{"compound": "CCHC* → CHC* + C* on Rh(211)", "method": "rev-vdW-DF2", "remark": "this method missed its lab check", "activation energy from the adsorbed reactant [eV]": 1.06}
{"compound": "the reaction Al(acac)I* → AlI* + acac* on Al-terminated θ-CuAl2(001)", "system": "acac: acetylacetonate", "method": "optB88-vdW//rev-vdW-DF2", "remark": "the same calculation in rev-vdW-DF2 missed its lab check; the surface itself rearranges", "activation energy from the adsorbed reactant [eV]": 1.08}
{"compound": "the reaction Mo((CH3)3CN)2(N(CH3)2)2(NH3)* → Mo((CH3)3CN)2(N(CH3)2)2* + NH3* on Mo/N-terminated β-Mo2N(001)", "method": "RPBE//rev-vdW-DF2", "remark": "the program warned about an electronic state", "activation energy from the adsorbed reactant [eV]": 0.13}
{"compound": "the reaction HCOOH* → COOH* + H* on Ru(0001) precovered with 9.8 CO per nm²", "system": "1.02 nm² cell", "method": "optB88-vdW//rev-vdW-DF2", "remark": "the same calculation in rev-vdW-DF2 missed its lab check on clean surfaces' barriers", "activation energy from the adsorbed reactant [eV]": 1.17, "E_TS − E(separately adsorbed products) [eV]": 1.08, "coverage-induced shift of the transition-state energy from its clean-surface value, both relative to the gas phase [eV]": 0.42}
{"compound": "Al(CH3CH(CH2)CH3)2(ad) → Al(CH3CH(CH2)CH3)(ad) + CH3CH(CH2)CH3(ad) on RhAl(110) (Al/Rh-terminated)", "method": "optB88-vdW//rev-vdW-DF2", "remark": "the same calculation in rev-vdW-DF2 missed its lab check", "activation energy from the adsorbed reactant [eV]": 0.46}
{"compound": "MoOBr3* → MoOBr2* + Br* on Mo(110) precovered with 8.9 C/nm²", "system": "1.12 nm² of surface per periodic cell", "method": "optB88-vdW//rev-vdW-DF2", "remark": "the same calculation in rev-vdW-DF2 missed its lab check on clean surfaces' barriers; the surface itself rearranges; an adsorbed state may be short-lived; the layer has a lower arrangement that the search missed; may include a further rebuilding of the surface", "activation energy from the adsorbed reactant [eV]": 0.01}
{"compound": "BH* → B* + H* on F-precovered Ir(211) (14.6 F/nm²)", "system": "1.09 nm² of surface per periodic cell", "method": "optB88-vdW//rev-vdW-DF2", "remark": "the same calculation in rev-vdW-DF2 missed its lab check on clean surfaces' barriers; the layer rearranges into a higher form than its reference, and a lower one may exist; the layer has a lower arrangement that the search missed; the layer rearranges into a lower form than its reference; the top lies below the separated reactants or products", "activation energy from the adsorbed reactant [eV]": 0.75}
{"compound": "the reaction Al(N(CH3)2)3Cl* → Al(N(CH3)2)2Cl* + N(CH3)2* on Al/Sc-terminated Al3Sc(111)", "method": "rev-vdW-DF2", "remark": "this method missed its lab check", "activation energy from the adsorbed reactant [eV]": 0.63}
{"compound": "reaction WHCp2* → WH(Cp)* + (Cp)* on W(110)", "method": "RPBE//rev-vdW-DF2", "activation energy from the adsorbed reactant [eV]": 0.10}
{"compound": "reaction AlCpCl* → Al(Cp)* + Cl* on Al/Co-terminated CoAl(110)", "method": "rev-vdW-DF2", "remark": "this method missed its lab check", "activation energy from the adsorbed reactant [eV]": 0.84}
{"compound": "reaction Ir(Cp)* → Ir* + (Cp)* on Si-terminated IrSi(011) (axes b < a < c)", "method": "rev-vdW-DF2", "remark": "this method missed its lab check; a much lower path may exist; DFT didn't follow the whole path", "activation energy from the adsorbed reactant [eV]": 1.87}
{"compound": "the reaction NH* → H* + N* on Co(0001)", "method": "optB88-vdW//rev-vdW-DF2", "remark": "the same calculation in rev-vdW-DF2 missed its lab check", "activation energy from the adsorbed reactant [eV]": 1.23}
{"compound": "the reaction cyclo[CCH2CH2CHCHCHCH2CH]* → cyclo[CCCH2CH2CHCHCHCH2]* + H* on Al/Ir-terminated IrAl(110)", "method": "optB88-vdW//rev-vdW-DF2", "remark": "the same calculation in rev-vdW-DF2 missed its lab check", "activation energy from the adsorbed reactant [eV]": 0.05}
{"compound": "elementary step cyclo[CH2CH2CH2CH2CH2]* → cyclo[CH2CH2CH2CH2CH]* + H* on the Ni(111) surface", "method": "rev-vdW-DF2", "remark": "this method missed its lab check", "activation energy from the adsorbed reactant [eV]": 0.72, "apparent activation barrier, referenced to the gas-phase reactant [eV]": 0.20}
{"compound": "surface decomposition of SiHF2* to SiHF* + F* on the Si termination of tetragonal-phase MoSi2(112)", "method": "rev-vdW-DF2", "remark": "this method missed its lab check; the saddle is mainly another motion than the bond's breaking", "activation energy from the adsorbed reactant [eV]": 0.40}
{"compound": "*NH2N → *NHN + *H over Cu(111)", "method": "optB88-vdW//rev-vdW-DF2", "remark": "the same calculation in rev-vdW-DF2 missed its lab check", "activation energy from the adsorbed reactant [eV]": 1.33}
{"compound": "reaction step Ta(NH3)Br3(ad) → Ta(HBr)(NH2)Br2(ad) over ε-TaN(10-11) with nitrogen termination", "method": "r2SCAN+rVV10//rev-vdW-DF2", "remark": "the same calculation in rev-vdW-DF2 missed its lab check; only an estimate, as no saddle converged", "activation energy from the adsorbed reactant [eV]": 2.03}
{"compound": "CH3CH2CH3* → CH3CH2CH2* + H* on the Ni/Si-terminated NiSi(010) surface (lattice parameters b < a < c)", "method": "rev-vdW-DF2", "remark": "this method missed its lab check", "activation energy from the adsorbed reactant [eV]": 1.26, "apparent activation barrier, referenced to the gas-phase reactant [eV]": 0.94}
{"compound": "splitting of chemisorbed SiCl2I into adsorbed SiClI and a chlorine adatom on Si-terminated Mo3Si(110)", "method": "r2SCAN+rVV10//rev-vdW-DF2", "remark": "the same calculation in rev-vdW-DF2 missed its lab check", "activation energy from the adsorbed reactant [eV]": 0.42}
{"compound": "splitting of chemisorbed AlClI into adsorbed AlCl and an iodine adatom on Al-terminated Al3Ti(110)", "method": "r2SCAN+rVV10//rev-vdW-DF2", "remark": "the same calculation in rev-vdW-DF2 missed its lab check; the top lies below the separated reactants or products", "activation energy from the adsorbed reactant [eV]": 0.21}
{"compound": "the reaction SiI2OC(CH3)(CHC(CH3)(O))* → SiIOC(CH3)(CHC(CH3)(O))* + I* on Co/Si-terminated CoSi(100)", "method": "optB88-vdW//rev-vdW-DF2", "remark": "the same calculation in rev-vdW-DF2 missed its lab check; an adsorbate has partly split; only an estimate, as no saddle converged", "activation energy from the adsorbed reactant [eV]": 0.07}
{"compound": "surface reaction Al(N(CH3)2)Br(ads) → Al(N(CH3)2)(ads) + Br(ads) on Al3Ta(110) with Al termination", "method": "RPBE//rev-vdW-DF2", "remark": "the top lies below the separated reactants or products", "activation energy from the adsorbed reactant [eV]": 0.64}
{"compound": "reaction C2H2* → 2 CH* on Si-terminated C49-TiSi2(021) (axes a < c < b)", "method": "r2SCAN+rVV10//rev-vdW-DF2", "remark": "the same calculation in rev-vdW-DF2 missed its lab check", "activation energy from the adsorbed reactant [eV]": 0.70, "apparent activation barrier, referenced to the gas-phase reactant [eV]": -1.92}
{"compound": "surface decomposition of SiBr3I* to SiBr2I* + Br* on the Si termination of tetragonal-phase WSi2(112)", "method": "rev-vdW-DF2", "remark": "this method missed its lab check; an adsorbate has partly split; the barrier may be far too high, as the path may not begin at the reactant's lowest pose; the saddle is mainly another motion than the bond's breaking", "activation energy from the adsorbed reactant [eV]": 0.69}